Calculated properties

* InAl3N3As (P3m1, trigonal): DFT-PBEsol volume 14.2 Å³ per atom
* Sc4S3O5 (Cm): DFT-HSE06 mean electron mass 1.12 electron masses
* Ba4Nb2O9 (P63/m, hexagonal): DFT-PBEsol lowest optical phonon at the zone centre (negative if imaginary) 40.42 cm⁻¹, mean electronic relative permittivity 4.084, long-wavelength refractive index (mean over directions) 2.021, birefringence (extraordinary less ordinary index) -0.133
* ordered HgSe0.75Te0.25 (P3m1, trigonal): DFT-r2SCAN energy of formation -0.22 eV per atom